DFT results

[r²SCAN] Y2AlCoIr2 (C2/m, #12): reflectance at 589 nm = 57.90 %, refractive index at 589 nm = 3.036, imaginary part of the refractive index at 589 nm = 3.543, refractive index at 193 nm = 1.388, imaginary part of the refractive index at 193 nm = 1.875
[HISS] YMnSiN, (100) film, about 7 Å thick (on the ordered crystal's own axes): net spin moment = 0.92 μB per atom
[SevenNet-0+D3(BJ) (machine-learned potential)] Ba3MgGe2 (010) surface (Ibam, #72), 23.0 Å film: γ_surf = 0.31 J/m^2
[vdW-DF3-opt2] Pt4AuCu (110) surface (P4/mmm, #123), 7.8 Å film (remark: doubtful: it includes the strain energy of another functional's geometry): γ_surf = 2.01 J/m^2
[r²SCAN] La3Rh7Au2 (C2/m, #12): N(E) within ~0.4 eV of EF = 0.730 states/eV per atom
[GGA-PBEsol] Mg2C3 (100) surface (C2/m, #12), 4.7 Å film: valence band maximum below the vacuum level = 4.35 eV
[SOGGA] Mg14ZrAl (Amm2, #38), Au_Mg defect (site 5 of 7), 1 in 28: N(E) within ~0.4 eV of EF = 0.453 states/eV per atom
[r²SCAN] Mg2CdZnSe4 (Cm), (010) surface, 8.3 Å film: CBM depth below vacuum = 3.57 eV
[HSE] Rb2ThAg2Se4 (C2/m, #12), Sb_Se defect (4-fold site), 25% Sb: calculated occupied-unoccupied gap = 0.000 eV
[r²SCAN] ordered Ga0.4Al0.6As (010) surface (Cm, #8), 6.0 Å film: valence band maximum below the vacuum level = 5.50 eV
[r²SCAN] AuCu2 (P63/mmc, #194): N(E) within ~0.4 eV of EF = 0.302 states/eV per atom
[HSE] Li3Ca3Zn5Sn (Imm2, #44): ΔEf = -0.17 eV per atom